Computed values

Task: estimate the HSE06 result for a C dangling bond (backed by three Si) with N in place of the C near the interface of Al2O3 on 4H-SiC(0001) (C-face (000-1) 4H-SiC under study at interface 2 with Al₂O₃, defect depth 1.1 Å in the 4H-SiC) (remark: one site in one model; not checked against measurements).
Answer: passivation reaction energy (negative if exothermic) exchanging atoms with N2 molecules and graphite (Fermi level at mid-gap of 4H-SiC) -3.01 eV